First-principles data

Calculations on the reaction HfCp(NMe2)3 → C11H22HfN3* + H* (by C-H scission; HfCp(NMe2)3 = (cyclopentadienyl)tris(dimethylamido)hafnium) on bare Ir(111) (1.02 nm² cell) with RPBE//r2SCAN+rVV10 (remark: r2SCAN+rVV10 missed its lab check on barriers; crowded by its periodic images; the adsorbed molecule has a nearly broken bond) yield a surface reaction barrier starting from the adsorbed state of 0.93 eV.

Calculations on H2 adsorbed on amorphous WO3 with 4.1 OH per nm² (a model of tungsten's native oxide), carrying the product of O-H* + Ru(dmbd)(CO)3 → O-Ru(CO)3(dmbd·H)* (supercell area of 1.46 nm²) with transition-state theory on rev-vdW-DF2//r2SCAN+rVV10 (remark: not checked against measurements; one patch of a glass that a learned potential made) yield an Arrhenius desorption activation energy of the intact molecule at 250 °C of 0.03 eV, a lg(k_des/s⁻¹), molecular desorption, T = 150 °C of 12.8, a lg(k_des/s⁻¹), molecular desorption, T = 250 °C of 12.9, a lg(k_des/s⁻¹), molecular desorption, T = 350 °C of 12.9 and a lg(k_des/s⁻¹), molecular desorption, T = 450 °C of 12.9.

With transition-state theory on optB88-vdW//r2SCAN+rVV10, we obtain for the reaction [C8H20NSi]* + HfCl4 → Cl* + [C8H20NSi]HfCl3* at a full inhibitor layer of (tert-butyl)(dimethylamino)dimethylsilane (bound by SiMe2(tBu)(NMe2) → SiC8H20N* + ½ H2; 2.0 per nm²) on W(110) (clean surface) (1.48 nm² slab cell, gas phase at 10 Pa) (remark: not checked against measurements; an unconfirmed saddle; the product can fall back, so it assumes a further step that takes 1 s; with estimated vibrations) a log10 of the net rate per site in s⁻¹ at 150 °C, for this reaction in the absence of competing ones of -20.2, a log10 of the net rate per site in s⁻¹ at 250 °C, for this reaction in the absence of competing ones of -19.0 and a log10 of the net rate per site in s⁻¹ at 350 °C, for this reaction in the absence of competing ones of -18.2.

With optB88-vdW//r2SCAN+rVV10, we obtain for tris(acetylacetonato)ruthenium adsorbed on a full inhibitor layer of (dimethylamino)trimethylsilane (bound by SiMe3(NMe2) → SiC5H14N* + ½ H2; 1.9 per nm²) on Ru(0001) (clean surface) (supercell area of 1.57 nm²) (remark: not checked against measurements) a molecular adsorption energy (negative if bound) of -1.21 eV.

With transition-state theory on optB88-vdW//r2SCAN+rVV10, we obtain for the reaction [C4H12NSi]* + Mo(PhEt)2 → [C4H12NSi]Mo(PhEt)* + PhEt (Mo(PhEt)2 = bis(ethylbenzene)molybdenum) at a full inhibitor layer of bis(dimethylamino)dimethylsilane (bound by SiMe2(NMe2)2 + H* → SiC4H12N* + C2H7N; 2.1 per nm²) on amorphous SiO₂ surface bearing 4.1 OH groups per nm² (1.45 nm² slab cell, gas phase at 10 Pa) (remark: not checked against measurements; from a constrained structure, not a true saddle; one patch of a glass that a learned potential made; the slab has a lower form; with estimated vibrations) a log10 of the net rate per site in s⁻¹ at 250 °C, for this reaction in the absence of competing ones of -11.6 and a log10 of the net rate per site in s⁻¹ at 350 °C, for this reaction in the absence of competing ones of -9.8.

Calculations on the reaction O-H* + LaCp3 → O-La(C5H5)2* + CpH (LaCp3 = tris(cyclopentadienyl)lanthanum) at a full inhibitor layer of aniline (bound by aniline + OH* → C6H6N* + H2O; 4.2 per nm²) on amorphous HfO₂ surface bearing 6.7 OH groups per nm² (supercell area of 1.19 nm²) with r2SCAN+rVV10 (remark: a surface atom is drawn up, over an unknown barrier; an unconfirmed saddle; one patch of a glass that a learned potential made) yield a transition-state H–C distance (reacting atoms) of 1.32 Å, a transition-state La–O distance (reacting atoms) of 2.78 Å, a transition-state O–H distance (reacting atoms) of 1.35 Å, a reacting La-C distance at the transition state, shortest of 5 of 2.93 Å and a longest reacting La–C distance at the TS (of 5) of 3.24 Å.

Calculations on the reaction O-H* + Hf(NMe2)4 → O-Hf(NMe2)3* + HNMe2 (Hf(NMe2)4 = tetrakis(dimethylamido)hafnium) at a full inhibitor layer of butylphosphonic acid (bound by BuPO3H2 → PC4H10O3* + H*; 2.8 per nm²) on wz-CoO(0001) with 5.7 bridging OH nm⁻², as a model of the native oxide on cobalt (1.40 nm² slab cell, gas phase at 10 Pa) with transition-state theory on r2SCAN+rVV10 (remark: not checked against measurements; a product has no bond to the surface, and might desorb; a surface atom is drawn up, over an unknown barrier; an unconfirmed saddle; other bonds change too; the true top may be higher; with estimated vibrations) yield a log10 of the net rate per site in s⁻¹ at 150 °C, for this reaction in the absence of competing ones of 4.1, a log10 of the net rate per site in s⁻¹ at 250 °C, for this reaction in the absence of competing ones of 3.1 and a log10 of the net rate per site in s⁻¹ at 350 °C, for this reaction in the absence of competing ones of 1.8.

Calculations on H2 adsorbed on a full inhibitor layer of trimethoxy(propyl)silane (bound by Si(nPr)(OMe)3 → SiC5H13O2* + CH2O* + ½ H2; 2.0 per nm²) on Mo(110) (clean surface) (1.54 nm² slab cell, gas phase at 10 Pa) with transition-state theory on rev-vdW-DF2//r2SCAN+rVV10 (remark: r2SCAN+rVV10 missed its lab check on layers' densities and losses) yield a log10 θ_mol,eq (fractional, non-reactive) at 250 °C of -6.5.

With transition-state theory on r2SCAN+rVV10, we obtain for the reaction Ru(cymene)(chd) → Ru(chd)* + cymene* (Ru(cymene)(chd) = (1,3-cyclohexadiene)(p-cymene)ruthenium) at a full inhibitor layer of bis(dimethylamino)dimethylsilane (bound by SiMe2(NMe2)2 → SiC4H12N* + C2H6N*; 1.1 per nm²), less one molecule per cell, on bare TiN(100) slab (1.78 nm² slab cell, gas phase at 10 Pa) (remark: not checked against measurements; a by-product's leaving isn't counted; from a constrained structure, not a true saddle; with estimated vibrations) a log10 of the net rate per site in s⁻¹ at 150 °C, for this reaction in the absence of competing ones of -14.7, a log10 of the net rate per site in s⁻¹ at 250 °C, for this reaction in the absence of competing ones of -12.1 and a log10 of the net rate per site in s⁻¹ at 350 °C, for this reaction in the absence of competing ones of -10.5.

Calculations on HfCl4 adsorbed on a full inhibitor layer of 3-hexyne (bound by hexyne → C6H10*; 0.6 per nm²) on disordered RuO2 layer on Ru(0001), with 3.8 OH per nm² (a model of ruthenium's native oxide) (1.57 nm² cell) with transition-state theory on r2SCAN+rVV10 (remark: not checked against measurements; one patch of a glass that a learned potential made; with estimated vibrations) yield an Arrhenius desorption activation energy of the intact molecule at 250 °C of 2.72 eV, a log10 of the frequency factor for molecular desorption in s⁻¹ at 250 °C of 18.7, a lg(k_des/s⁻¹), molecular desorption, T = 150 °C of -13.7, a lg(k_des/s⁻¹), molecular desorption, T = 250 °C of -7.5 and a lg(k_des/s⁻¹), molecular desorption, T = 350 °C of -3.3.

Calculations on the reaction O-[C4H12NSi]* + HfCl4 → O-HfCl3* + [C4H12NSi]Cl at a full inhibitor layer of bis(dimethylamino)dimethylsilane (bound by SiMe2(NMe2)2 + H* → SiC4H12N* + C2H7N; 2.0 per nm²) on native oxide of molybdenum, modeled as amorphous MoO₃ with 4.1 OH per nm² (supercell area of 1.46 nm²) with r2SCAN+rVV10 (remark: an unconfirmed saddle; one patch of a glass that a learned potential made) yield a transition-state Si–Cl distance (reacting atoms) of 3.18 Å, a transition-state Hf–O distance (reacting atoms) of 2.24 Å, a transition-state Si–O distance (reacting atoms) of 2.89 Å and a transition-state Hf–Cl distance (reacting atoms) of 2.41 Å.

With r2SCAN+rVV10, we obtain for the reaction Ru(PhEt)(Et-chd) → Ru(Et-chd)* + PhEt* (Ru(PhEt)(Et-chd) = (1-ethyl-1,4-cyclohexadiene)(ethylbenzene)ruthenium) on bare Co(0001) (1.47 nm² cell) (remark: this method missed its lab check on barriers; from a constrained structure, not a true saddle) a transition-state level, with the zero of energy at the separated reactants of -2.11 eV.

Calculations on the reaction Ru(chd)(CO)2* + H2 → RuH(CO)2(chd·H)* on hydroxylated monoclinic ZrO2(-111), with 4.5 bridging OH per nm², carrying the product of Ru(chd)(CO)3 → Ru(chd)(CO)2* + CO (supercell area of 1.33 nm²) with ωB97M-V//r2SCAN+rVV10 (remark: not checked against measurements; other bonds change too; the reference surface relaxed to a lower form; the saddle may be that of another motion) yield a transition-state level, with the zero of energy at the separated reactants of 0.68 eV.

Calculations on the reaction GaCl3 → GaCl2* + Cl* at a full inhibitor layer of aniline (bound by aniline + OH* → C6H6N* + H2O; 4.5 per nm²), less one molecule per cell, on amorphous Al₂O₃ surface bearing 7.2 OH groups per nm² (1.11 nm² slab cell, gas phase at 10 Pa) with transition-state theory on ωB97M-V//r2SCAN+rVV10 (remark: not checked against measurements; from a constrained structure, not a true saddle; one patch of a glass that a learned potential made; the slab has a lower form; the top may be a constrained point on the way into the layer; with estimated vibrations) yield a log10 of the rate constant from the adsorbed state in s⁻¹ at 250 °C of 10.1.

Calculations on the reaction [C4H9S]* + Ru(tmm)(CO)3 → [C4H9S]Ru(tmm)(CO)2* + CO (Ru(tmm)(CO)3 = tricarbonyl(trimethylenemethane)ruthenium) at a full inhibitor layer of butanethiol (bound by BuSH → C4H9S* + H*; 4.4 per nm²) on bare NiSi(010), in the setting Pnma, whose b is the shortest axis (1.13 nm² cell, gas at 10 Pa) with transition-state theory on optB88-vdW//r2SCAN+rVV10 (remark: not checked against measurements; the slab has a lower form; with estimated vibrations) yield an Arrhenius activation energy for product desorption into the gas phase at 250 °C of 0.70 eV and a decadic logarithm of the rate constant for release of the gaseous product from the surface in s⁻¹ at 250 °C of 9.4.

With r2SCAN+rVV10, we obtain for the reaction Ge-H* + MoF6 → Ge-MoF5* + HF on Ge(100)-(2×1) with H-Ge-Ge-H surface dimers (one H per dimer atom) (supercell area of 1.28 nm²) a r(Mo–Ge) for the bond formed, product structure of 2.64 Å.

With rev-vdW-DF2//r2SCAN+rVV10, we obtain for the reaction O-H* + HfCp(NMe2)3 → O-Hf(NMe2)3* + CpH (HfCp(NMe2)3 = (cyclopentadienyl)tris(dimethylamido)hafnium) on hexagonal-phase La₂O₃(0001) hydroxylated to 10.0 OH groups/nm² (supercell area of 1.20 nm²) (remark: r2SCAN+rVV10 missed its lab check on barriers; a lower path may exist; other bonds change too; the slab has a lower form; the surface has many forms, and lower ones may exist) a transition-state level, with the zero of energy at the separated reactants of -0.40 eV.

With r2SCAN+rVV10, we obtain for the reaction N-H* + MoCl5 → N-MoCl4* + HCl at a full inhibitor layer of phenol (bound by phenol → C6H5O* + H*; 1.7 per nm²) on amorphous Si₃N₄ with 4.3 NH₂ and 4.3 NH per 100 Å² of surface (supercell area of 1.16 nm²) (remark: one patch of a glass that a learned potential made; the slab has a lower form) a QTAIM charge of the reacting H atom at the transition state of 0.38 e, a QTAIM charge of the reacting Mo atom at the transition state of 2.11 e and a QTAIM charge of the reacting Cl atom at the transition state of -0.46 e.

Calculations on the initial uptake of tricarbonyl(2,3-dimethylbutadiene)ruthenium with no inhibitor on TiN(111), with a full layer of F in the places of the next N versus methylated amorphous SiO2 (a model of SiOCH), with 2.8 Si-CH3 and 1.4 OH per nm² (precursor at 10 Pa) with transition-state theory on r2SCAN+rVV10 (no better than guessing on published processes) (remark: this method missed its lab check on sticking probabilities; first steps on ideal surfaces, not a film's selectivity; one patch of a glass that a learned potential made; the limits are for a further step that takes 1 s or no time; the slab may have a lower form; this approach missed its lab check on selectivity; uptake on F-covered TiN may be too high; uptake on SiOCH may be too low) yield a lower limit of log10 of the uptake rate on F-covered TiN over that on SiOCH (250 °C) of -4.2, a lower limit of log10 of the uptake rate on F-covered TiN over that on SiOCH (350 °C) of -3.1, a upper limit of log10 of the uptake rate on F-covered TiN over that on SiOCH (250 °C) of -2.5 and a upper limit of log10 of the uptake rate on F-covered TiN over that on SiOCH (350 °C) of -0.5.

With transition-state theory on r2SCAN+rVV10, we obtain for the reaction [C6H6N]* + HfCl4 → Cl* + [C6H6N]HfCl3 at a full inhibitor layer of aniline (bound by aniline → C6H6N* + ½ H2; 4.3 per nm²), less one molecule per cell, on bare NiAl(110) slab (0.92 nm² slab cell, gas phase at 10 Pa) (remark: not checked against measurements; from a constrained structure, not a true saddle; with estimated vibrations) a log10 of the net rate per site in s⁻¹ at 150 °C, for this reaction in the absence of competing ones of 0.7, a log10 of the net rate per site in s⁻¹ at 250 °C, for this reaction in the absence of competing ones of 0.5 and a log10 of the net rate per site in s⁻¹ at 350 °C, for this reaction in the absence of competing ones of 0.4.

With r2SCAN+rVV10, we obtain for the reaction [C2H5O]* + HfCl4 → Cl* + [C2H5O]HfCl3 at a full inhibitor layer of ethanol (bound by EtOH → C2H5O* + ½ H2; 7.8 per nm²), less one molecule per cell, on distorted cubic TaN(100), bare (supercell area of 1.54 nm²) (remark: not checked against measurements; the ideal slab's distortion is peculiar to this cell) a reaction energy to the fully separated products, referenced to the separated reactants of 0.03 eV.

Calculations on the reaction [C2H4S2]H* + HfCl4 → [C2H4S2]HfCl3* + HCl at a full inhibitor layer of 1,2-ethanedithiol (bound by ethanedithiol → C2H5S2* + ½ H2; 6.1 per nm²) on Cu(111) (clean surface) (supercell area of 1.48 nm²) with rev-vdW-DF2//r2SCAN+rVV10 (remark: not checked against measurements; an unconfirmed saddle) yield a transition-state level, with the zero of energy at the separated reactants of 0.22 eV and a surface reaction barrier starting from the adsorbed state of 0.86 eV.

With transition-state theory on optB88-vdW//r2SCAN+rVV10, we obtain for the reaction Si-H* + RuO4 → Si-(RuO4·H)* on H-terminated Si₀.₅Ge₀.₅(100)-(2×1) (one H per dimer atom) (1.22 nm² slab cell, gas phase at 10 Pa) (remark: r2SCAN+rVV10 missed its lab check on sticking probabilities; a lower, reacted state exists; one random arrangement of the alloy) an Arrhenius E_a of the reaction from the adsorbed state at 250 °C of 0.03 eV, a log10 of the rate constant from the adsorbed state in s⁻¹ at 250 °C of 12.1, a base-10 logarithm of the reverse rate coefficient in s⁻¹ at 250 °C of -7.6 and a log10 of the reactive sticking coefficient at 250 °C of -0.1.

With optB88-vdW//r2SCAN+rVV10, we obtain for the reaction O-H* + HfCl4 → O-HfCl3* + HCl on hydroxylated rutile SnO₂(110) with terminal and bridging OH at 4.7 and 4.7 per nm² respectively (supercell area of 1.29 nm²) (remark: not checked against measurements; sensitive to the slab's thickness) a reaction energy to the adsorbed products, relative to the separated reactants of -1.08 eV, a reaction energy to the fully separated products, referenced to the separated reactants of -0.65 eV and a byproduct desorption energy, E_des of 0.43 eV.